DFT results

crystal & symmetry & case & method & E$_{vac}$ − E$_{CBM}$ [eV] & observed \\
\hline
(0 1 0) Ta$_2$O$_5$ surface & Cmmm, #65 & thickness t = 19.5 Å & SCAN & 4.63 & Ta2O5 (phase not stated): electron affinity 3.3 eV \\
MoTe$_2$ & - & sheet & HSE06 hybrid DFT & 3.67 & - \\